Calculated properties

TASK run on a Si vacancy near the interface of SiO2 on relaxed Si0.25Ge0.75(001), 0.2 Å into the amorphous SiO2 from interface 1, at a site bonded to 2 O + 2 Si (remark: one site in one model; one charge is only metastable; the defect moves or rebonds away from this site; includes a wider rearrangement of the stack; the same calculation in HSE06 missed its lab check) finished: ε(0/-1) − E_VBM, Si0.25Ge0.75 = 1.08 eV